First-principles data

r2SCAN run on Co2 La8 N1 in C2/m finished: magnetization = 0.039 T, degree of spin polarisation at the Fermi energy = 9 %
r²SCAN+U run on weberite-type Ag₂NiCrF₇ in Imma finished: second-order elastic constant C44 = 31.9 GPa, second-order elastic constant C55 = 27.1 GPa, second-order elastic constant C66 = 35.5 GPa
r2SCAN run on Pd6 Sb2 Sc1 in C2/m finished: EFG tensor eigenvalue Vzz for Sc = 2.42 ×10²¹ V/m², Sc quadrupolar asymmetry parameter ηQ = 0.52, absolute value of eQV_zz/h at the scandium nucleus = 12.8 MHz, highest NQR transition frequency for Sc = 2.67 MHz, EFG tensor eigenvalue Vzz for Sb = -5.76 ×10²¹ V/m², Sb quadrupolar asymmetry parameter ηQ = 1
r2SCAN run on Ba1 Ge1 Ru1 Zn2 in P4/mmm finished: CIELAB lightness L* = 69, a* coordinate in CIELAB color space = 2, colour coordinate b* = -2, chroma C* = 2
r2SCAN run on Ni2Ru2Rh in C2/m finished: CIELAB lightness L* = 90, a* coordinate in CIELAB color space = 0.00, colour coordinate b* = 2, chroma C* = 2
r2SCAN run on LaRhAl11 in C2/m finished: La 5d partial density of states at the Fermi level per eV per La atom = 0.56, La 4f partial density of states at the Fermi level per eV per La atom = 0.17, Rh 4d partial density of states at the Fermi level per eV per Rh atom = 0.35, Al 3p partial density of states at the Fermi level per eV per Al atom = 0.22
r2SCAN run on Ge3 Pd2 Y3 in Cmcm finished: reflectance at 450 nm = 44 %, reflectance at 550 nm = 44 %, reflectance at 633 nm = 48 %, reflectance at 650 nm = 48 %
r²SCAN+rVV10 run on Ca3Sb4 in Cmcm finished: mean atomic volume = 29.3 Å^3/atom